Calculated properties

With PET-OMAD-S (machine-learned potential), we obtain for TaGe2 in I4/mmm (at 3 GPa) (remark: without LO-TO splitting) a top zone-centre optical mode of 220 1/cm.
Calculations on BiMgCaF in #129 with HSEsol yield a computed band-gap energy of 1.10 eV.